{"compound": "a 5-atom Sb cluster on bare ZrN(100)", "system": "lowest form found, unreacted with the surface", "method": "r2SCAN+rVV10", "remark": "this method missed its lab check; the flat form isn't level", "binding energy per atom relative to isolated adatoms (positive = bound) [eV]": -0.12, "Eb/n relative to isolated gas-phase atoms (positive = bound) [eV]": 3.37, "ΔE of fission into supported clusters of size 3 and 2 [eV]": 0.51}
{"compound": "W(001)/orthorhombic Hf0.5Zr0.5O2/W(001) stack with 6.0 extra O atoms per nm²", "system": "O atom (bonded to 1 Si at 1.65 Å, 2 Hf at 2.35 to 2.54 Å and 1 Zr at 2.40 Å; bonded to the added Si; 4.1 Å into the orthorhombic Hf0.5Zr0.5O2 from the electrode's outer plane that the polarization points towards) at Si on Zr's site (3.5 Å into the orthorhombic Hf0.5Zr0.5O2 from the electrode's outer plane that the polarization points towards) in a stack", "method": "r²SCAN", "remark": "one small model of the interface; the stack has a lower, rebuilt form; atoms move off their sites", "Bader partial charge q of oxygen (ground state) [e]": -1.58, "core-hole-induced increase in on-site electron occupation for bands within about 1 eV of EF": 0.00}
{"compound": "O vacancy near the interface of the (001) face of monoclinic HfO2 on amorphous SiO2", "system": "0.6 Å into the amorphous SiO2 from interface 2, total charge +1, reaction: H in the O vacancy → the vacancy + H on a nearby anion", "method": "HSE06 + transition-state theory with a kT/h prefactor", "remark": "one path at one site in one model; not checked against measurements", "log10(kf/s⁻¹) with zero-point energy correction at 125 °C": -20.1, "log10(kf/s⁻¹) with zero-point energy correction at 400 °C": -6.4}
{"compound": "Co-decorated Σ3(111)/[1-10] coherent twin GB in fcc-Ir", "system": "substitutional solute on the Ir site, 5.21 atoms nm⁻²", "method": "r2SCAN + Landauer transport", "remark": "this method missed its lab check on pure metals' clean boundaries; what a magnetic solute adds depends strongly on the functional; may not be converged", "spin-resolved specific resistance (spin up) [fΩ m²]": 0.972, "RA_↓ [fΩ m²]": 0.478}
{"compound": "bare rutile TiO2(110)", "system": "ordered monolayer of the carboxylic acid C7H5F9O2 (R-COOH → RCOO* + H*, R = 1H,1H,2H,2H-perfluorohexyl, H* on a surface anion), 2.09 molecules per nm², 2 per cell", "method": "optB88-vdW on rev-vdW-DF2 geometries", "remark": "this kind of calculation missed its lab check; sensitive to the slab's thickness; such changes were mostly too negative", "coating-induced vacuum level shift without band bending [eV]": -0.85}
{"compound": "individual Pd atom on the (10-10) surface of Ru", "method": "PBEsol", "minimum adatom–Ru distance at the TS of the lowest-barrier hop [angstrom]": 2.40, "zTS − z_top(clean) for the lowest-barrier hop [angstrom]": 1.60, "q_Bader at the saddle point of the easiest hop [e]": -0.17, "abs(μ_spin) on the adatom (Hirshfeld, easiest-hop saddle) [μ_B]": 0.00}
{"compound": "single layer of WS2", "system": "one impact of a neutral 50 eV Ar atom, at normal incidence, aiming point 0.1 Å from the highest-lying atom (S), impact line 0.10 Å from top S and 1.73 Å from W 1.6 Å deeper than the top, slab temperature 0 K", "method": "PBEsol molecular dynamics", "remark": "not checked against measurements; one trajectory, not a mean", "maximum depth d_max of Ar below the topmost host atom (negative above it) [angstrom]": -0.61, "maximum energy imparted to any substrate atom [eV]": 32.99}
{"compound": "HF attack on a Ti(OH)F2-OTi(OH)3 cluster representing TiO2 with Ti–O bond rupture in aqueous medium", "system": "3 extra explicit H2O, [etchant] = 1 M, incoming ligand coordinates to the metal first", "method": "LC-ωPBE-D3(BJ)/SMD//B3LYP-D4", "remark": "this method missed its lab check; includes the metal's uptake of water; the metal may hold too few waters; forms with a further bridge, which can be much lower, were left out", "reactant-complex free energy at 25 °C, referenced to the free reactants [kJ mol⁻¹]": -13.0, "Gibbs free energy of the first transition state (Ti-F bond formation and H transfer) relative to the separated reactants at 25 °C [kJ mol⁻¹]": 2.0, "Gibbs energy with respect to the infinitely separated reactants of the intermediate with the bond intact and a new group other than water coordinated to the metal at 25 °C [kJ mol⁻¹]": -53.3, "Gibbs energy ΔG of the post-reactive complex relative to the reactants at infinite separation (25 °C) [kJ mol⁻¹]": -23.8}
{"compound": "a-Ga-Zn-O (cation ratio Ga:Zn = 2:1)", "system": "O atom (neighbours Ga at 1.84 Å (which has 4 O), Ga at 1.85 Å (5 O), Zn at 2.09 Å (4 O)), pristine, quenched model 4, 1 eV broadening, energies calibrated against the measured ZnO peak", "method": "r2SCAN with half a core hole", "remark": "such values missed their lab check; a learned potential made the glass", "O K-edge XANES onset energy at σ = 0.25 Mb [eV]": 532.48, "spectral centroid Ec of the oxygen K-edge absorption in the range 528 to 548 eV [eV]": 539.15, "energy position of peak 1 of 3 in the O K-edge X-ray absorption near-edge structure [eV]": 536.9, "O K-edge absorption peak energy (2nd of 3 peaks) [eV]": 539.4, "O K-edge XANES peak position (peak 3 of 3) [eV]": 545.3}
{"compound": "amorphous InGaZnO4", "system": "O atom (bonded to 1 In and 2 Zn; 3.78 Å from the defect) at an O vacancy holding one H (charge -1; as H on metal; the missing O was bonded to 2 Ga and 1 Zn; nearest metals Ga at 1.5 Å, Ga at 1.5 Å, Zn at 2.0 Å, Zn at 3.8 Å and In at 3.8 Å)", "method": "r²SCAN", "remark": "not checked against measurements; a learned potential made the glass; metals trap two of the electrons, and in HSE06 such forms are almost never as stable as charge +1; without the cell's charged background, about 0.2 eV higher per unit of positive charge; with the core hole its sign may differ", "initial-state ΔBE(O 1s) vs. the O mean in the defect-free film [eV]": -0.67, "initial-state O 1s core-level binding energy shift relative to the same atom in the defect-free structure [eV]": 0.03}
{"compound": "baddeleyite (ZrO2)", "system": "C-C pair (C_O–C_O), charge +1, at a 3-fold site of O, C1 symmetry, local vibrational mode: the only one, mainly a stretch of C-C", "method": "HSE06 at r2SCAN's lattice", "remark": "its lab check passed, but had no case like this", "vibrational frequency in the harmonic approximation [cm^-1]": 1689}
{"compound": "amorphous Ga-Zn oxide (Ga:Zn = 1:2)", "system": "H atom (of a hydroxyl; nearest O at 0.979 and 1.89 Å; its O has Zn at 2.04 Å (which has 4 O), Zn at 2.05 Å (4 O), Zn at 2.12 Å (4 O)) at interstitial H (charge +1; as a hydroxyl; nearest metals Zn at 2.3 Å, Zn at 2.4 Å, Ga at 2.5 Å, Zn at 2.5 Å and Zn at 2.5 Å)", "method": "LAK on r2SCAN geometries", "remark": "such values missed their lab check, which had only other elements; a learned potential made the glass", "quadrupolar coupling C_Q(²H) [MHz]": 0.249, "quadrupolar asymmetry parameter ηQ": 0.08}
{"compound": "aqueous HfF3-OHf(OH)3 + HF + H3O⁺ reaction (Hf–O cleavage, HfO2 cluster model)", "system": "microsolvated by 3 additional H2O, c(preassociated etchant) = 1 mol/L, entering ligand first adds to the metal center", "method": "r2SCAN-D4/SMD//B3LYP-D4", "remark": "this method missed its lab check; includes the metal's uptake of water; the metal may hold too few waters; forms with a further bridge, which can be much lower, were left out", "Gibbs free energy of the first transition state (Hf-F bond formation) relative to the separated reactants at 25 °C [kJ mol⁻¹]": -112.7, "Gibbs energy with respect to the infinitely separated reactants of the intermediate with the bond intact and a new group other than water coordinated to the metal at 25 °C [kJ mol⁻¹]": -183.9, "relative free energy of TS2 at 25 °C (Hf-O cleavage, separated reactants taken as zero) [kJ mol⁻¹]": -140.4, "Gibbs energy ΔG of the post-reactive complex relative to the reactants at infinite separation (25 °C) [kJ mol⁻¹]": -177.4}
{"compound": "4-cation-layer (0001) free-standing slab of La2O3 in the hexagonal P-3m1 phase", "system": "indexing cell 3.9 × 3.9 × 6.1 Å, surface cell 2×2, HF coverage per face: 3 per 53 Å²", "method": "r2SCAN on r2SCAN+rVV10 geometries", "remark": "not checked against measurements; the film left that phase as it relaxed, and what it became depends on the search; the phase may yet survive in DFT; sensitive to the arrangement of H", "absolute difference in E_vac between the top and bottom surfaces [eV]": 0.00}
{"compound": "Hf(NMe2)4 adsorbed on GaN(0001), with H on three in four of the top Ga atoms", "system": "coverage 0.95 per nm², intact", "method": "r2SCAN+rVV10", "remark": "the slab has an unscreened polarization field; a bond of the surface opens", "min. d(Hf–Ga), adsorbate Hf to surface Ga [angstrom]": 3.32, "min. d(N–Ga), adsorbate N to surface Ga [angstrom]": 2.07, "min. d(Hf–H), adsorbate Hf to surface H [angstrom]": 2.08, "maximum change in Hf–N bond length upon adsorption [angstrom]": 0.318, "maximum change in C–N bond length upon adsorption [angstrom]": 0.045, "maximum change in C–H bond length upon adsorption [angstrom]": -0.011}
{"compound": "cubic In2O3", "system": "O-Ti pair (O_i–Ti_In), charge state +1, at the In site coordinated by 6 O at 2.13–2.23 Å", "method": "r²SCAN", "Bader charge of one In atom 3.9 Å from the defect center [e]": 1.94, "Bader charge of one O atom 4.0 Å from the defect center [e]": -1.28}